DFT results

formula	space group	functional	result
BaAl4Te7	Pmn21	r2SCAN + spin-orbit coupling	valence spin splitting 0.00 meV; valence spin splitting coefficient α 0.12 eV Å; conduction spin splitting 0.00 meV; conduction spin splitting coefficient α 0.18 eV Å
NbMnNi4	C2/m	r2SCAN meta-GGA	states at the Fermi level per eV per atom of its element (Nb 4d) 0.62; states at the Fermi level per eV per atom of its element (Mn 3d) 0.38; states at the Fermi level per eV per atom of its element (Ni 3d) 0.39